DFT results

With LDA, we obtain for ZnCl2 (R-3m) a lowest optical-branch frequency at the BZ center (negative for an imaginary mode) of 144.7 cm-1.
Calculations on LuIn2Ge (P4/mmm) with PW91 yield an elastic tensor component C13 of 47.00 GPa, an elastic tensor component C33 of 80.83 GPa, an elastic tensor component C44 of 22.61 GPa, a polycrystalline Poisson's ratio ν (Hill average) of 0.334, a longitudinal acoustic velocity (polycrystalline average) of 3.250 km/s and a speed of sound (shear waves, polycrystal) of 1.624 km/s.